crystal & case & theory & remark & ¹⁷O a_iso [MHz] & smallest-magnitude principal component of the oxygen-17 hyperfine interaction [MHz] & intermediate-magnitude principal value of the ¹⁷O hyperfine tensor [MHz] & largest-magnitude principal value of the ¹⁷O hyperfine tensor [MHz] \\
\hline
a-In-Zn-O (cation ratio In:Zn = 1:3) & O atom (neighbours Zn at 1.96 Å (which has 3 O), Zn at 1.98 Å (4 O), Zn at 2.05 Å (4 O), Zn at 2.18 Å (4 O); 2.46 Å from the defect) at an O vacancy (charge +1; the missing O was bonded to 4 Zn; nearest metals Zn at 1.9 Å, Zn at 2.1 Å, Zn at 2.3 Å, Zn at 2.4 Å and Zn at 3.4 Å) & HSE06 on r2SCAN geometries & not checked against measurements; a learned potential made the glass; the structure isn't a minimum in HSE06; it may ionize in a larger cell; this form is never the stable one in HSE06 & -75.0 & -67.0 & -67.7 & -90.2 \\
reduced-density amorphous InGaZnO4 (ρ = 4.75 g cm⁻³) & O atom (neighbours Ga at 1.79 Å (which has 3 O), Zn at 1.87 Å (3 O), In at 2.18 Å (5 O); 3.29 Å from the defect) at an O vacancy (charge +1; the missing O was bonded to 2 In and 1 Ga; nearest metals In at 1.6 Å, Ga at 1.9 Å, Zn at 2.5 Å, In at 2.8 Å and Ga at 3.0 Å) & DFT (r2SCAN) & not checked against measurements; a learned potential made the glass; this form is never the stable one in HSE06 & -24.0 & -12.4 & -13.0 & -46.5 \\